First-principles data

## adsorbate-free AlN(10-10), ordered monolayer of the alcohol C8H18O (R-OH → RO* + H*, R = octyl, H* on a surface anion), packing density 2.59 molecules/nm², 2 per supercell
rev-vdW-DF2 results
number of gauche bonds in the tails: 0 per cell
mean number of bonds to the surface: 1 per molecule
mean bond length from the molecule's O to the surface's Al: 1.75 Å

## bare wurtzite ZnO(10-10), ordered monolayer of the carboxylic acid C13H26O2 (R-COOH → RCOO* + H*, R = dodecyl, H* on a surface anion), 3.98 molecules per nm², 2 per cell
rev-vdW-DF2 results
number of gauche bonds in the tails: 0 per cell
mean number of bonds to the surface: 1.5 per molecule
mean bond length from the molecule's O to the surface's Zn: 1.98 Å

## bare TiN(100), ordered monolayer of the thiol C11H25NS (R-SH → RS* + ½ H2, R = 11-aminoundecyl), 4.48 molecules per nm², 2 per cell
rev-vdW-DF2 results
number of gauche bonds in the tails: 0 per cell
mean number of bonds to the surface: 1.5 per molecule
mean bond length from the molecule's S to the surface's Ti: 2.55 Å

## bare Ta(110) surface, ordered monolayer of the phosphonic acid C11H25O4P (R-PO(OH)2 → RPO3H* + ½ H2, R = 11-hydroxyundecyl), packing density 5.21 molecules/nm², 2 per supercell
rev-vdW-DF2 results
number of gauche bonds in the tails: 0 per cell
mean number of bonds to the surface: 2.5 per molecule
mean bond length from the molecule's O to the surface's Ta: 2.23 Å